{"compound": "HgTc2O8", "space_group": "P-3m1", "method": "HSE06", "calculated lowest direct bandgap [eV]": 4.62, "calculated Eg (with SOC) [eV]": 4.33, "calculated smallest same-k valence-to-conduction gap with SOC [eV]": 4.52}
{"compound": "C8H8I2", "space_group": "P2_1/c", "method": "r²SCAN+rVV10 shifted to the HSE06 gap", "photon energy hν at the 1 per micron onset of direct absorption [eV]": 3.46, "calculated energy difference ΔE (absorption onset minus band gap) [eV]": 0.08, "photon energy hν at the 10 per micron onset of direct absorption [eV]": 3.55, "direct absorption coefficient at 589 nm [per μm]": 0.00, "ideal solar cell efficiency for a 0.5 μm thick absorber with direct absorption only [%]": 1.4}
{"compound": "YMg5Ir2", "space_group": "Immm", "method": "r2SCAN", "ωp [eV]": 4.40, "root mean square (RMS) electron velocity on the Fermi surface [×10⁵ m/s]": 6.52, "figure of merit ρ0λ [×10⁻¹⁶ Ω m²]": 17.6, "smallest principal plasma frequency [eV]": 4.07, "Drude plasma energy (maximum over directions) [eV]": 4.64, "product of resistivity and electron mean free path along the most favourable axis [×10⁻¹⁶ Ω m²]": 15.7}
{"compound": "intermetallic Zr2RuAl3", "space_group": "P6_3/mmc", "method": "r2SCAN", "mean Bader charge on zirconium atoms [e]": 1.22, "mean Bader charge on ruthenium atoms [e]": -3.84, "mean Bader charge on aluminum atoms [e]": 0.47}
{"compound": "potassium iron chromium sulfide (KFeCrS3)", "space_group": "P2_1/m", "method": "r2SCAN", "magnetisation μ0M [T]": 0.093, "spin polarization at the Fermi level [%]": -100}
{"compound": "hafnium silicide (Hf3Si2)", "space_group": "P4/mbm", "method": "r2SCAN", "Hf 5d PDOS at EF (states/eV/Hf atom)": 0.87, "Si 3p PDOS at EF (states/eV/Si atom)": 0.13}
{"compound": "Ba2Cu2VF12", "space_group": "P-1", "method": "r²SCAN+U", "formation energy from the elements [eV atom⁻¹]": -3.08}
{"compound": "yttrium rhodium tin silicide (Y3Rh9Sn3Si2)", "space_group": "P-62m", "method": "r2SCAN", "C11 [GPa]": 267, "C12 [GPa]": 102, "C13 [GPa]": 125, "C33 [GPa]": 264, "C44 [GPa]": 80.3}
{"compound": "HfNi2Zn3", "space_group": "P6/mmm", "method": "r2SCAN", "mean Bader charge on hafnium atoms [e]": 1.61, "mean Bader charge on nickel atoms [e]": -0.65, "mean Bader charge on zinc atoms [e]": -0.10}
{"compound": "LiCm2HO3", "space_group": "Immm", "method": "r2SCAN", "maximum sphere-projected spin moment [Bohr magnetons]": 6.38}
{"compound": "lithium iridium thallium hydride (LiIrTl2H6)", "space_group": "P-3m1", "method": "r2SCAN", "⟨V_Bader⟩(Li) [Å^3]": 3.5, "⟨V_Bader⟩(Ir) [Å^3]": 19.0, "⟨V_Bader⟩(Tl) [Å^3]": 30.7, "⟨V_Bader⟩(H) [Å^3]": 8.3}
{"compound": "VFeIrAl", "space_group": "F-43m", "method": "r2SCAN", "density of electronic states at εF [per eV per atom]": 0.38}
{"compound": "scandium hafnium nitride (Sc3Hf4N8)", "space_group": "C2/m", "method": "r2SCAN", "C11 [GPa]": 468, "C12 [GPa]": 108, "C13 [GPa]": 108, "C22 [GPa]": 446, "C23 [GPa]": 107, "C33 [GPa]": 427}
{"compound": "intermetallic SrLaIn2", "space_group": "Pmmm", "method": "r2SCAN", "interband contribution to ε2 at 0.5 eV": 37, "interband contribution to ε2 at 0.75 eV": 46, "interband contribution to ε2 at 1 eV": 38, "interband contribution to ε2 at 1.25 eV": 29, "interband contribution to ε2 at 1.5 eV": 22, "interband contribution to ε2 at 2 eV": 18}
{"compound": "C14 HfAl2", "space_group": "P63/mmc", "method": "r2SCAN", "density of electronic states at εF [per eV per atom]": 0.28}
{"compound": "CoP4O12", "space_group": "P-1", "method": "r²SCAN+U", "Co 3d orbital occupancy per atom": 6.7, "occupied Co 3d band center relative to the valence band maximum [eV]": -4.80, "P 3p orbital occupancy per atom": 1.1, "occupied P 3p band center relative to the valence band maximum [eV]": -5.84, "O 2p orbital occupancy per atom": 5.0, "occupied O 2p band center relative to the valence band maximum [eV]": -3.11}